Simulation summary

PBEsol+D3(BJ)-ATM gives Se on the O site (site 2 of 2) in scandium orthoaluminate perovskite [Pnma] (1/24 substitution) a ΔE_sub of 7.41 eV.
r²SCAN predicts that Cu substituting for Ni in Tb2NiAs2 [P63/mmc] (1 in 6) has a ΔE_sub of 0.26 eV.